DFT results

## monoclinic ZrO2 (P21/c), F on O's site, charge 0, spin 1/2, on the O site with 3 Zr at a mean 2.09 Å, about C1 symmetry, nucleus: Zr with 7 O at 2.07 to 2.29 Å, 3.32 Å from the atom with the most spin
HSE06 results
remark: hardly checked against measurements for such a metal; the orbital term is left out, and may be large; the isotropic part lacks core polarization
Zr-91 spin-dipolar hyperfine constant A_dip (A∥ = A_iso + 2A_dip): -1.93 MHz